## TaVCo2Sb2 (P-4m2)
r2SCAN meta-GGA results
remark: without LO-TO splitting
highest optical phonon frequency at Γ: 267 cm-1